Task: estimate the r2SCAN result for a random alloy of Ge0.619Ti0.381O2 (P42/mnm).
Answer: mean first-shell distance R for Ge–O pairs 1.90 angstrom and mean first-shell distance R for Ti–O pairs 1.95 angstrom

Q: What does r2SCAN give for a disordered solid solution of CuAl0.875Ga0.125Se2 (#122)?
A: The mean first-shell distance R for Al–Se pairs is 2.40 angstrom and the mean first-shell distance R for Ga–Se pairs is 2.43 angstrom.

Task: estimate the r²SCAN+U result for a disordered solid solution of Zn0.75Mg0.25V2O4 (#88).
Answer: mean first-shell distance R for Zn–O pairs 1.97 angstrom and mean first-shell distance R for Mg–O pairs 1.97 angstrom

Task: estimate the r2SCAN result for a disordered solid solution of AgGaSSe (#122).
Answer: mean first-shell distance R for Ag–S pairs 2.55 angstrom, mean first-shell distance R for Ag–Se pairs 2.66 angstrom, mean first-shell distance R for Ga–S pairs 2.30 angstrom and mean first-shell distance R for Ga–Se pairs 2.41 angstrom